Calculated properties

| Crystal | Case | Method | Remark | Result |
|---|---|---|---|---|
| aluminium nitride | Co(Al) center, charge +1, spin 5/2, about C3v symmetry, nucleus: Co with 4 N at 1.90 Å, part of the defect and with the most spin | r²SCAN on HSE06 geometries | - | net spin within the atom's Voronoi cell 3.060 electrons |
| amorphous In-Ga-Zn-O (In:Ga:Zn = 3:1:2) | Zn atom (bonded to 4 O; 3.19 Å from the defect) at interstitial H (charge -1; as H on metal; nearest metals Ga at 1.7 Å, In at 1.9 Å, In at 2.3 Å, Zn at 3.2 Å and Ga at 3.5 Å) | r2SCAN | such values missed their lab check; a learned potential made the glass; usually not the lowest form at this charge | ⁶⁷Zn quadrupole coupling C_Q (eQV_zz/h) 16.8 MHz; electric field gradient asymmetry parameter 0.38 |